Calculated properties

Pd(110) contact on SrNiF₆(112̄0) / r2SCAN+rVV10 with HSE06 band edges (remark: this method failed a lab check: a barrier's change between two metals on one substrate) / Φ_Bn 0.532 eV / Φ_Bp 3.30 eV
Ta(110) contact on Tb₂O₂Te(102), coincidence cell 2 / r2SCAN+rVV10 with HSE06 band edges (remark: this method failed a lab check: a barrier's change between two metals on one substrate; 4f levels left out) / Φ_Bn 0.533 eV / Φ_Bp 1.23 eV
ML GaSe contacted by Ti₂CCl₂ / r2SCAN+rVV10 with HSE06 band edges (remark: this method failed a lab check: a barrier's change between two contacts, against spectra) / Φ_Bn 1.35 eV / Φ_Bp 1.64 eV
Zr(0001) contact on Cu₂SiSe₃(010) / r2SCAN+rVV10 with HSE06 band edges (remark: this method failed a lab check: a barrier's change between two metals on one substrate) / Φ_Bn 0.725 eV / Φ_Bp 0.689 eV